Calculated properties

MgZnO2 [Pna21], bands: hse06, direction: fastest, kelvin: 300, field: 300, length: 50
functional: ensemble Monte Carlo (on r2SCAN's valleys corrected by HSE06)
electron drift velocity vd at E = 300 kV/cm: 2.01 10⁷ cm/s
average electron energy at 300 kV/cm: 0.159 eV
electron v_avg from x = 0 to 50 nm under an applied field of 300 kV/cm: 1.89 10⁷ cm/s
electron mobility parallel to the electric field (Monte Carlo): 330 cm2/V·s

cubic K2Sn2O3, bands: hse06, direction: fastest, kelvin: 300, field: 300, length: 50, deformation: 0.5
functional: ensemble Monte Carlo (on r2SCAN's valleys corrected by HSE06, with an input set by hand)
remark: with an input chosen by hand, with couplings borrowed from higher states
electron drift velocity vd at E = 300 kV/cm: 0.79 10⁷ cm/s
average electron energy at 300 kV/cm: 0.086 eV
electron v_avg from x = 0 to 50 nm under an applied field of 300 kV/cm: 0.78 10⁷ cm/s
electron mobility parallel to the electric field (Monte Carlo): 50 cm2/V·s